With HSE06, we obtain for a (001) slab of AgInBi in Immm, No. 71 (17.6 Å thick layer) an electron work function of 4.28 eV.
With PBEsol, we obtain for a zinc-for-iron substitution in CrFePt₆ in P4/mmm, No. 123 (site fraction 1/4) a DOS within ~0.4 eV of E_F of 1.116 states/eV per atom, a spin polarization near the Fermi level of 17.75 %, a net spin magnetic moment per cell of 23.32 μ_B and a largest atomic spin magnetic moment of 3.239 μ_B.
Calculations on the (110) surface of MgYPt2 in P4/mmm (4.9 Å film) with HSE12+SOC (remark: doubtful) yield an electron work function of 3.53 eV.
With HSE06, we obtain for SiO2 in P6322 a computed electronic band gap of 7.32 eV. As measured, SiO2 (amorphous, fused silica) has a band gap of 9.0 eV (298 K).
With HSE06, we obtain for KTaS₅ in P2₁/c, No. 14 a computed largest gap near E_F of 2.427 eV and a computed electronic gap between occupied and empty levels of 2.427 eV.
Calculations on Tl2HgSiTe4 in I-42m with PBEsol yield a formation energy of -0.18 eV atom⁻¹.
Calculations on a neutral fluorine vacancy in SrCuF₄ in I4/mcm, No. 140 (supercell of 24 atoms) with HLE17 yield a net spin magnetic moment per cell of 3 μ_B and a largest atomic spin magnetic moment of 0.642 μ_B.
Calculations on a (100) slab of Rb₂TiCl₄Br₂ in I4/mmm, No. 139 (14.3 Å thick layer) with LDA yield an ionisation energy of 6.72 eV.
With r²SCAN+SOC, we obtain for a (100) slab of La₃Cu₂Zn₇ in C2/m, No. 12 (8.8 Å thick layer) an electron work function of 3.11 eV.
Calculations on a (010) slab of Ta₂WMo₂ in Fmm2, No. 42 (6.8 Å thick layer) with MS0 yield a DOS within ~0.2 eV of E_F of 0.974 states/eV per atom.
Calculations on an indium-for-zirconium substitution (6-fold site) in Zr₃AlC₂ MAX phase (site fraction 1/18) with SevenNet-l3i5 (machine-learned potential) yield a substitution energy E_sub of 4.91 eV.
With PBEsol, we obtain for the neutral carbon self-interstitial in VTiCN in R3m, No. 160 (supercell of 32 atoms) a DOS within ~0.4 eV of E_F of 0.427 states/eV per atom.
Calculations on a (001) slab of NaRhF₆ in Fm3̄m, No. 225 (12.5 Å thick layer) with LDA yield a magnetic moment per atom of 0.25 μB per atom.
With r2SCAN, we obtain for the (10-11) surface of Ir2Cu3 in R-3m (9.2 Å film) an electron work function of 4.92 eV.
Calculations on Pb₈SeS₅Te₂ in Fmm2, No. 42 with EV93 (remark: doubtful) yield a hole effective mass m_h* harmonically averaged over directions of 0.202 m0.
With r2SCAN, we obtain for a copper-for-palladium substitution in MgPd₃Au₃ in P6₃/m, No. 176 (site fraction 1/12) a substitution energy E_sub of 0.38 eV.
With PBEsol, we obtain for a (100) slab of TiPt₂Cu in I4/mmm, No. 139 (7.8 Å thick layer) a surface formation energy of 2.63 J m⁻².
With r²SCAN+SOC, we obtain for a (110) slab of BaCuMnSe₃ in Cmcm, No. 63 (3.8 Å thick layer) a surface formation energy of 0.39 J m⁻².
With HSE06, we obtain for the (110) surface of BSi2P in I-42d (15.8 Å film) an ionisation energy of 4.97 eV.
With PBEsol, we obtain for a gallium-for-antimony substitution in Pd₂InSb in P6̄m2, No. 187 (site fraction 1/8) a DOS within ~0.4 eV of E_F of 0.458 states/eV per atom.
With PBEsol, we obtain for a neutral Pb vacancy in HgPb2Br4 in C2/m (35-atom cell, from the pure elements) an E_form of 1.51 eV.
Calculations on Ta₂NbFe₈Ga in P3m1, No. 156 with r2SCAN (remark: doubtful: the run may have ended in a false, metastable or unconverged electronic or spin state) yield a DOS within ~0.4 eV of E_F of 0.843 states/eV per atom, a spin polarization near the Fermi level of 1.14 % and a largest atomic spin magnetic moment of 2.638 μ_B.
Calculations on Na2US3 in C2/m with PBEsol yield an average volume per atom of 22.2 Å³/atom.
Calculations on a (0001) slab of Fe₂Co₂Al in R3̄m, No. 166 (8.3 Å thick layer) with PBEsol+DMFT yield a largest persistent d-electron local moment in the paramagnet of 2.617 μ_B and a largest instantaneous d-shell magnetic moment of 2.787 μ_B.